harmonic transition-state theory on optB88-vdW//rev-vdW-DF2 predicts that the reaction Mo(CO)6* → Mo(CO)5* + CO* on Mo(321) precovered with 10.8 O per nm² (1.67 nm² cell) (remark: the same calculation in rev-vdW-DF2 missed its lab check on clean surfaces' barriers; an adsorbed state may be short-lived; the layer rearranges into a higher form than its reference, and a lower one may exist; may be too fast, as any rise to the separated fragments isn't counted) has a log₁₀ of the forward rate constant k_f (s⁻¹) at 200 °C of 3.1, a log₁₀ of the forward rate constant k_f (s⁻¹) at 300 °C of 4.1 and a log₁₀ of the forward rate constant k_f (s⁻¹) at 400 °C of 4.8.
harmonic transition-state theory on r²SCAN+rVV10//rev-vdW-DF2 predicts that the reaction cyclo[C(CH2O)CHCHCHCH]* + O* → cyclo[C(CHO)CHCHCHCH]* + OH* on Ir(100) (remark: the same calculation in rev-vdW-DF2 missed its lab check on barriers) has a common logarithm of the rate constant of the forward reaction in s⁻¹ per site, at 200 °C and unit coverages of -0.2, a common logarithm of the rate constant of the forward reaction in s⁻¹ per site, at 300 °C and unit coverages of 2.2, a common logarithm of the rate constant of the forward reaction in s⁻¹ per site, at 400 °C and unit coverages of 3.8 and a base-10 logarithm of the per-site reverse rate constant in s⁻¹ at 300 °C and unit coverages of 0.4.
harmonic transition-state theory on rev-vdW-DF2 predicts that the reaction NH2* + O* → NH* + OH* on Al/Ru-terminated RuAl(110) (remark: this method missed its lab check on barriers) has a common logarithm of the rate constant of the forward reaction in s⁻¹ per site, at 200 °C and unit coverages of 4.0, a common logarithm of the rate constant of the forward reaction in s⁻¹ per site, at 300 °C and unit coverages of 5.6, a common logarithm of the rate constant of the forward reaction in s⁻¹ per site, at 400 °C and unit coverages of 6.7 and a base-10 logarithm of the per-site reverse rate constant in s⁻¹ at 300 °C and unit coverages of 5.0.
harmonic transition-state theory on rev-vdW-DF2 gives the surface reaction H₂O(ads) → OH(ads) + H(ads) on Cp-covered Ru(0001) (1.9 Cp nm⁻²) (A = 1.59 nm²) (remark: this method missed its lab check on clean surfaces' barriers) a log₁₀ of the forward rate constant k_f (s⁻¹) at 200 °C of 7.6, a log₁₀ of the forward rate constant k_f (s⁻¹) at 300 °C of 8.5, a log₁₀ of the forward rate constant k_f (s⁻¹) at 400 °C of 9.1 and a base-10 logarithm of the per-site reverse rate constant in s⁻¹ at 300 °C and unit coverages of 3.5.
harmonic transition-state theory on rev-vdW-DF2 predicts that the reaction AlH3(N(CH3)3)* → AlH2(N(CH3)3)* + H* on Al-terminated Ni2Al3(10-11) (remark: this method missed its lab check on barriers) has a log₁₀ of the forward rate constant k_f (s⁻¹) at 200 °C of 9.1, a log₁₀ of the forward rate constant k_f (s⁻¹) at 300 °C of 9.9, a log₁₀ of the forward rate constant k_f (s⁻¹) at 400 °C of 10.5, a base-10 logarithm of the per-site reverse rate constant in s⁻¹ at 300 °C and unit coverages of 9.9 and a log10 of the reactive sticking probability at 300 °C of 0.0.
harmonic transition-state theory on RPBE//rev-vdW-DF2 gives the reaction Si2Cl6* → SiCl2SiCl3* + Cl* on Si-terminated C54-TiSi2(111) precovered with 3.3 (Cp) per nm² (A = 1.82 nm²) (remark: the barrier may be too high, as the path starts above the reactants' lowest state; the barrier may be too low, as DFT didn't follow the whole path; may be too fast, as any rise to the separated fragments isn't counted; the reactant is unbound in this method, so this means little) a log₁₀ of the forward rate constant k_f (s⁻¹) at 200 °C of -9.6, a log₁₀ of the forward rate constant k_f (s⁻¹) at 300 °C of -5.6 and a log₁₀ of the forward rate constant k_f (s⁻¹) at 400 °C of -2.8.
harmonic transition-state theory on optB88-vdW//rev-vdW-DF2 predicts that the decomposition SiI₃CH₃* → CH₃* + SiI₃* on MoSi₂(110) (tetragonal, Mo/Si-terminated) (remark: the same calculation in rev-vdW-DF2 missed its lab check on barriers; a much lower path may exist) has a log₁₀ of the forward rate constant k_f (s⁻¹) at 200 °C of -5.7, a log₁₀ of the forward rate constant k_f (s⁻¹) at 300 °C of -2.3, a log₁₀ of the forward rate constant k_f (s⁻¹) at 400 °C of 0.1, a base-10 logarithm of the per-site reverse rate constant in s⁻¹ at 300 °C and unit coverages of 0.8 and a log10 of the reactive sticking probability at 300 °C of 0.0.
harmonic transition-state theory on rev-vdW-DF2 predicts that SiH₃CH₃* → CH₃* + SiH₃* on the Co/Si-terminated CoSi(100) surface with 20.5 preadsorbed Co atoms/nm² (A = 1.17 nm²) (remark: this method missed its lab check on clean surfaces' barriers; a pose with a barely broken bond is lower; an adsorbed state may be short-lived; it may split as it lands; the path may rise further; only an estimate, as no saddle converged; further bonds break past the saddle) has a log₁₀ of the forward rate constant k_f (s⁻¹) at 200 °C of 9.7, a log₁₀ of the forward rate constant k_f (s⁻¹) at 300 °C of 10.1 and a log₁₀ of the forward rate constant k_f (s⁻¹) at 400 °C of 10.4.
harmonic transition-state theory on r²SCAN+rVV10//rev-vdW-DF2 predicts that the reaction Ni(iPr-amd)2* → Ni(iPr-amd)* + iPr-amd* on Al/Ni-terminated NiAl(110) precovered with 4.9 C2H5 per nm² (1.64 nm² cell, iPr-amd: N,N'-diisopropylacetamidinate) (remark: the same calculation in rev-vdW-DF2 missed its lab check on clean surfaces' barriers; the barrier may be too high, as the path starts above the reactants' lowest state; may be too fast, as any rise to the separated fragments isn't counted) has a log₁₀ of the forward rate constant k_f (s⁻¹) at 200 °C of -18.2, a log₁₀ of the forward rate constant k_f (s⁻¹) at 300 °C of -12.8, a log₁₀ of the forward rate constant k_f (s⁻¹) at 400 °C of -9.0 and a log10(reaction probability per collision from the gas) at 300 °C, site blocking by the layer ignored of -23.7.
harmonic transition-state theory on r²SCAN+rVV10//rev-vdW-DF2 predicts that the reaction ScCp3* → Sc(cyclo[CCHCHCHCH])Cp2* + H* on Sc/Si-terminated ScSi(010) (axes c < a < b) (remark: the same calculation in rev-vdW-DF2 missed its lab check on barriers; an adsorbate's ring lies on the surface, and has nearly left its metal) has a log₁₀ of the forward rate constant k_f (s⁻¹) at 200 °C of 9.9, a log₁₀ of the forward rate constant k_f (s⁻¹) at 300 °C of 10.4, a log₁₀ of the forward rate constant k_f (s⁻¹) at 400 °C of 10.8 and a base-10 logarithm of the per-site reverse rate constant in s⁻¹ at 300 °C and unit coverages of 2.3.
harmonic transition-state theory on RPBE//rev-vdW-DF2 predicts that the reaction Rh(hfac)(CO)2* → Rh(hfac)(CO)* + CO* on Rh(111) precovered with 5.7 NH per nm² (1.57 nm² cell, hfac: hexafluoroacetylacetonate) (remark: may be too fast, as any rise to the separated fragments isn't counted) has a log₁₀ of the forward rate constant k_f (s⁻¹) at 200 °C of 10.7, a log₁₀ of the forward rate constant k_f (s⁻¹) at 300 °C of 11.1, a log₁₀ of the forward rate constant k_f (s⁻¹) at 400 °C of 11.4 and a log10(reaction probability per collision from the gas) at 300 °C, site blocking by the layer ignored of -4.2.
harmonic transition-state theory on RPBE//rev-vdW-DF2 gives the reaction AlH(CH₃)₂* → AlH(CH₃)* + CH₃* on the Al/Sc termination of Al₃Sc(111) precovered by Br at 8.6 per nm² (A = 1.16 nm²) (remark: no saddle, and the path may rise further; the reactant is unbound in this method, so this means little) a log₁₀ of the forward rate constant k_f (s⁻¹) at 200 °C of -0.8, a log₁₀ of the forward rate constant k_f (s⁻¹) at 300 °C of 2.0 and a log₁₀ of the forward rate constant k_f (s⁻¹) at 400 °C of 3.5.